Formula & Symmetry & System & Theory & Remark & Result \\
\hline
the reaction SiI3CH3* → CH3* + SiI3* on Si-terminated ZrSi2(021) (axes c < a < b) & - & - & r2SCAN+rVV10//rev-vdW-DF2 & the same calculation in rev-vdW-DF2 missed its lab check; the path may rise further; only an estimate, as no saddle converged; further bonds break past the saddle & activation barrier from the adsorbed reactant 0.24 eV; energy of the transition state relative to the gas-phase reactant -0.50 eV \\
reaction Cu(CH3N(CH3)CH2C(CH3)O)(dmap)* → Cu(dmap)* + CH3N(CH3)CH2C(CH3)O* on Al/Cu-terminated η2-CuAl(001) (axes b < c < a) & - & dmap: 1-dimethylamino-2-propoxide & harmonic transition-state theory on rev-vdW-DF2 & this method missed its lab check on barriers; the saddle has no imaginary mode on a rigid slab & log10 of the forward rate constant in s⁻¹ (200 °C) 4.2; log10 of the forward rate constant in s⁻¹ (300 °C) 5.7; log10 of the forward rate constant in s⁻¹ (400 °C) 6.8; log10 of the backward rate constant in s⁻¹ (300 °C, per site at unit coverages) -4.2 \\
m-HfO₂ & - & W replacing Hf complexed with C replacing O, charge 0, on the O site with 3 Hf at 2.04 to 2.14 Å, atom: Hf with 6 O at 2.04 to 2.24 Å and 1 C at 2.20 Å, 2.2 Å from the defect & HSE06 ΔSCF on r2SCAN geometries & such values missed their lab check, which had only other elements; the frozen core may make Hf's shifts 10 to 20% too large & core-level Hf 4f binding-energy shift (relative to the perfect crystal) -0.41 eV \\
amorphous ternary oxide containing indium and gallium in a mole ratio of 3 to 1 & - & In atom (bonded to 6 O at 2.10 to 2.28 Å), no defects, quench #5 & LAK on r2SCAN geometries & such values missed their lab check, which had only other elements; a learned potential made the glass & quadrupole coupling C_Q of ¹¹⁵In -192 MHz \\
amorphous In-Ga-Zn-O (In:Ga:Zn = 1:2:1) & - & O atom (of a hydroxyl; neighbours In at 2.15 Å (which has 6 O), In at 2.36 Å (6 O), In at 2.47 Å (6 O); H at 0.972 Å; 0.97 Å from the defect) at interstitial H (charge -1; as a hydroxyl; nearest metals In at 2.7 Å, In at 2.9 Å, Ga at 3.1 Å, Ga at 3.2 Å and In at 3.2 Å) & r²SCAN & not checked against measurements; a learned potential made the glass; metals trap two of the electrons, and in HSE06 such forms are almost never as stable as charge +1; includes a lasting rearrangement of the glass; without the cell's charged background, about 0.2 eV higher per unit of positive charge; with the core hole its sign may differ & initial-state O 1s binding-energy shift (relative to its element's mean in the defect-free film) 0.48 eV; initial-state O 1s binding-energy shift (relative to the same atom without the defect) 0.85 eV \\
InMe3 adsorbed on GaN(10-10), with one NH2 on each top Ga and one H on each top N & - & coverage 1.01 per nm², intact & r2SCAN+rVV10 & - & deformation energy of the surface 0.40 eV; deformation energy of the adsorbate 0.18 eV; interaction energy of the deformed adsorbate and surface -1.73 eV; nonlocal dispersion term of the adsorption energy -0.41 eV \\
deposition of solid W from one WOCl₄(g) and 2 Al(CH₃)₃(g), releasing 2 Al(CH₃)Cl₂(g), CO(g) and 3 CH₄(g) & - & - & optB88-vdW//rev-vdW-DF2 & this method missed its lab check, putting depositions too far uphill & electronic reaction energy -2.86 eV; reaction free energy with each gas at 1 bar (200 °C) -4.55 eV; reaction free energy with each gas at 1 bar (300 °C) -4.88 eV; reaction free energy with each gas at 1 bar (400 °C) -5.21 eV \\
β-phase Si₃N₄ (0001) surface with areal densities of 6.0 NH₂/nm² and 6.0 NH/nm² & - & band of the Si-N stretch of NH2 bonded to Si (3 modes per cell) at the reacting site before the step N-H* + Si(nPr)Cl3 → N-Si(nPr)Cl2* + HCl, 1.5 nm² surface cell & GGA-PBEsol & - & mean length of the stretching bonds 1.732 Å \\
C & #227 & Be–vacancy pair, charge -2, spin 1, about C3v symmetry, nucleus: C with 3 C at 1.51 to 1.53 Å and 1 Be at 1.73 Å, 2.96 Å from the atom with the most spin, mean of 3 alike & r2SCAN on HSE06 geometries & in a test radical the isotropic part was over 25% off the all-electron value & isotropic ¹³C hyperfine coupling a 17.5 MHz; axial ¹³C hyperfine coupling b (A∥ = a + 2b) 3.51 MHz \\
amorphous ternary oxide containing indium and gallium in a mole ratio of 1 to 5 & - & O atom (bonded to 3 Ga; 3.73 Å from the defect) at an O vacancy (charge +2; the missing O was bonded to 3 Ga; nearest metals Ga at 2.0 Å, Ga at 2.0 Å, Ga at 2.3 Å, Ga at 2.8 Å and Ga at 3.0 Å) & HSE06 on r2SCAN geometries & such values missed their lab check; a learned potential made the glass & quadrupole coupling C_Q of ¹⁷O 4.01 MHz \\
amorphous In2O3 & - & O atom (bonded to 3 In; 3.88 Å from the defect) at interstitial H (charge -1; as a hydroxyl; nearest metals In at 2.3 Å, In at 2.6 Å, In at 2.7 Å, In at 2.9 Å and In at 3.0 Å) & r²SCAN & such values missed their lab check; a learned potential made the glass; metals trap two of the electrons, and in HSE06 such forms are almost never as stable as charge +1; includes a lasting rearrangement of the glass; the sign means little, as η is near 1 & quadrupole coupling C_Q of ¹⁷O 3.96 MHz; field-gradient asymmetry η 0.93 \\
breaking of the Si-N bond in a cluster model of SiCN, SiF₃-NHCH₃, by HF with H₃O⁺ participation in the aqueous phase & - & 3 extra explicit H2O, [preassociated etchant] = 1 M, associative mechanism & ωB97M-V/SMD//B3LYP-D4 & this method missed its lab check; no saddle was found, so a constrained structure stands in for it; in ωB97M-V/SMD it lies below a neighboring minimum, so is no barrier from that side & Gibbs energy of the first transition state relative to the separated reactants (Si-O forms, 25 °C) 32.1 kJ/mol \\
α-Al₂O₃ & - & Zr replacing Al complexed with Zr replacing Al, most favourable atomic arrangement for each defect charge & HSE & the spin is unsure; not checked against measurements & relaxation volume (charge 0) 23.0 Å³; slope of the formation energy with tensile biaxial strain in the (001) plane (charge 0) -714 meV/%; slope of the formation energy with tensile strain under uniaxial stress along [100] (charge 0) -250 meV/% \\
Pt & Fm-3m & Y on Pt's site at the 1/2⟨110⟩ 60° dislocation, Burgers vector 1/2⟨110⟩, line along ⟨110⟩, glide plane (111), one defect per 8.3 Å of line & GGA-PBEsol & - & distance from Y to its nearest atom (at the core) 2.78 Å; Löwdin charge of Y (at the core) -0.10 e; distance of its best site from the core's centre 2.5 Å; excess Voronoi volume of its best site in the clean core 7.4 % \\
reaction IrCl(CO)3* → IrCl(CO)2* + CO* on Si-terminated IrSi(011) (axes b < a < c) precovered with 7.6 Si per nm² & - & supercell area of 1.57 nm² & RPBE//rev-vdW-DF2 & only an estimate, as no saddle converged & energy of the transition state relative to the gas-phase reactant -0.95 eV; energy of the transition state less that on the clean surface, both relative to the gas 0.62 eV \\
gaseous RuH2(C2H5)I(PF3)3 & - & - & ωB97X-D3(BJ) & a species has a lower, rearranged form & dipole moment 2.67 D \\
Y₂O₃ (amorphous) & - & reaction Y-O + NH3 → Y-NH2 + H-O of one molecule with one Y-O bond, for a single typical 2.44 Å bond, target Y 6-fold coordinated by O, leaving O 4-fold by Y at 100°, 106° and 142° to the bond & r2SCAN+rVV10 & a learned potential made the glass & calculated gap of the cell at Γ (before the molecule comes) 4.17 eV; calculated gap of the cell at Γ (with the molecule beside it, before it reacts) 4.34 eV \\
zinc-blende BP & F-43m & interstitial C, neutral & GGA-PBEsol & from a small supercell, whose images affect the defect strongly; the force constants are rough & on-site force constant of C (softest direction) 2.5 eV/Å²; on-site force constant of C (intermediate direction) 41.8 eV/Å²; on-site force constant of C (stiffest direction) 45.5 eV/Å² \\
silicon-doped c-BN (F-43m) (Si on 6.25% of B sites, 5.3×10²¹ Si atoms per cm³) & - & neutral dopants on a regular lattice, r2SCAN cell of the dopant-free crystal, SOC off & r²SCAN & not checked against measurements; the Fermi level is uncertain & Fermi level above the conduction band edge 1.175 eV \\
heavily rhenium-doped β-Ga₂O₃ (C2/m) with dopants occupying 4.17% of the gallium sites (1.6×10²¹ atoms/cm³) & - & charge-neutral periodic doping, site bonded to 6 oxygen atoms, cell fixed to the undoped r2SCAN lattice, dopant site symmetry m, no spin-orbit interaction & HSE06 on r2SCAN geometries & not checked against measurements & band velocity relative to the undoped band's (corrected for the array's band folding, conduction band, at the level that one electron per dopant would reach) 0.98; spectral weight kept by the unfolded band (conduction band, at the level that one electron per dopant would reach) 97 %; share of the band on Re (conduction band, at the level that one electron per dopant would reach) 0.9 %; share of the band on the replaced atom before doping (conduction band, at the level that one electron per dopant would reach) 2.1 % \\
4H-SiC & - & P replacing Si complexed with Cl replacing C, 4H polytype, charge +1, spin 1/2, on the hexagonal site of C and the hexagonal site of Si, about Cs symmetry, nucleus: P with 3 C at 1.81 Å and 3 Si at 2.47 Å, part of the defect, 4.25 Å from the atom with the most spin & HSE & rough, as it's sensitive to the k-mesh; the isotropic part lacks core polarization & principal ³¹P hyperfine value (smallest in size) 6.50 MHz; principal ³¹P hyperfine value (middle in size) 6.52 MHz; principal ³¹P hyperfine value (largest in size) 6.97 MHz \\
the aqueous cleavage of the Si-O bond of Si(NH2)(OH)2-OSiH3 (a cluster model of silicon oxynitride) by HF2⁻ with NH4⁺ & - & 3 further explicit waters, etchant at 1 mol/L, its parts already together, associative path & LC-ωPBE-D3(BJ)/SMD//B3LYP-D4 & this method missed its lab check; the change with temperature is unreliable; probably overstates the barrier, as another protonated group would leave first; a lower path may exist & log10 of the Eyring rate per bond in s⁻¹ (80 °C, 1 mol/L of preassociated etchant) 3.6 \\
three-pulse ALD cycle of NiCp(NO) then CH₃CH₂I then H₂ depositing Ni thermally on Ni(111) & - & doses: 10 Pa for 2 s then 100 Pa for 10 s then 100 Pa for 10 s, with 5 s purges & a mean-field microkinetic model on RPBE//rev-vdW-DF2 (worse than guessing on published processes) & this model missed its lab check; the model has no sink for the precursor's carbon, so any that stays limits growth; no growth of Ni; that may be false, as this functional puts deposition too far uphill & net Ni growth per cycle (100 °C) 0.0056 atoms/nm²; net Ni growth per cycle (200 °C) 0.11 atoms/nm² \\
the gas-phase ligand exchange RuH3Cl + SiH4 → RuH4 + SiH3Cl & - & - & ωB97M-V//ωB97X-D3(BJ) & not checked against measurements; a species has a lower, rearranged form; a species is a high-lying singlet, not what would really form & reaction enthalpy at 298 K -17.1 kJ/mol; Gibbs energy of reaction at 100 °C and 1 bar -16.6 kJ/mol; Gibbs energy of reaction at 200 °C and 1 bar -16.3 kJ/mol; Gibbs energy of reaction at 300 °C and 1 bar -16.1 kJ/mol; Gibbs energy of reaction at 400 °C and 1 bar -15.8 kJ/mol \\
[Hg(C₃H₂O₄)(OH)(H₂O)]⁻(aq) & - & T-shaped, singlet, ligand bound by 1 carboxyl O; ligand, in any protonation state: malonate & ωB97M-V/SMD//B3LYP-D4 with no outer waters & - & intrinsic atomic orbital charge on Hg 1.34 e; intrinsic atomic orbital charge on the malonate ligand -1.64 e; intrinsic atomic orbital charge on the hydroxide ligand -0.65 e; intrinsic atomic orbital charge on the water ligand -0.06 e; intrinsic atomic orbital charge on the most positive H 0.409 e \\
rearranged form of amorphous SiO2 with free OH, then modified (added HF: 0.7 per nm²) & - & recoil ejection of SiF(OH) from the surface, kick along the outward normal to the group SiF(OH) as a whole, which has 2 Si-O bonds to the surface and whose Si lies 1.39 Å below the highest atom, 1.45 nm² cell at 0 K, one trajectory after a recoil of 18.65 eV, the departing fragment being the kicked atoms with any ligands that hung on them, less any that have broken away & r2SCAN molecular dynamics & a learned potential made the glass & greatest force pulling the departing fragment back 9.12 eV/Å; rise of the departing fragment at the greatest force 1.20 Å \\
ZrB₂ & #191 & F hopping between interstitial positions, direction of minimum diffusion coefficient: [001] & PBEsol + harmonic transition-state theory on rescaled r2SCAN geometries and vibrations & not checked against measurements; most of the impurity would be trapped at vacancies, so a measured diffusivity would be lower & log10 of the diffusivity in m²/s (100 °C) -25.3; log10 of the diffusivity in m²/s (400 °C) -16.4; log10 of the diffusivity in m²/s (800 °C) -12.3; activation energy of diffusion (Arrhenius slope at 400 °C) 1.47 eV; log10 of the diffusion prefactor D0 in m²/s (400 °C) -5.3 \\
HCN adsorbed on the silicon-terminated (112) face of tetragonal WSi₂ already carrying 14.5 silicon adatoms per square nanometer & - & supercell area of 1.24 nm² & optB88-vdW//rev-vdW-DF2 & the same calculation in rev-vdW-DF2 missed its lab check on clean surfaces; an adsorbed state may be short-lived; the search may have missed a lower arrangement of the layer & adsorption energy (negative if bound) -1.70 eV \\
tetragonal (P42/nmc) HfO2 with Gd on 6.25% of the cation sites and compensating vacancies on 1.56% of the O sites & - & clamped to the polar phase's (111) plane at -1% biaxial strain, in its own lowest orientation, one quasi-random Hf30Gd2O63 cell & GGA-PBEsol & the same calculation in r2SCAN+rVV10 missed its lab check; the tetragonal cell is distorted, and is tetragonal only on average & energy relative to the polar Pca21 film 26.4 meV per formula unit \\
Ir & #225 & (111) cleavage with Li replacing Ir atoms at the fracture plane, lithium sheet concentration 3.91/nm², equivalent to 1 in every 4 primitive planar cells, neutral supercell, split at an interlayer distance of 2.22 Å & r2SCAN+rVV10 on r2SCAN geometries & not checked against measurements & relaxed work of separation (both faces together) 5.82 J/m² \\
Si-I & - & interstitial Co atom complexed with substitutional C, most favourable atomic arrangement for each defect charge & HSE & the pair may not be bound & change in formation energy at a hydrostatic volume change of -1.5% (charge +1, Fermi level at the valence band top) -180 meV; change in formation energy at a hydrostatic volume change of +1.5% (charge +1, Fermi level at the valence band top) 174 meV; change in formation energy at -2% biaxial strain in the (001) plane in the most favourable orientation (charge +1, Fermi level at the valence band top) -233 meV; change in formation energy at +2% biaxial strain in the (001) plane in the most favourable orientation (charge +1, Fermi level at the valence band top) 447 meV; change in formation energy at -1% strain under uniaxial stress along [110] in the most favourable orientation (charge +1, Fermi level at the valence band top) -2 meV; change in formation energy at +1% strain under uniaxial stress along [110] in the most favourable orientation (charge +1, Fermi level at the valence band top) 106 meV \\
elementary step SiH₂I₂* → SiH₂I* + I* on the EtCp-precovered (3.4 per nm²) Si-terminated CoSi₂(111) surface & - & supercell area of 1.49 nm² & harmonic transition-state theory on r2SCAN+rVV10//rev-vdW-DF2 & the same calculation in rev-vdW-DF2 missed its lab check on clean surfaces' barriers; the layer rearranges into a higher form than its reference, and a lower one may exist; the layer has a lower arrangement that the search missed; a lower path may have been missed; no saddle, and the path may rise further & log10 of the backward rate constant in s⁻¹ (300 °C, per site at unit coverages) -12.6 \\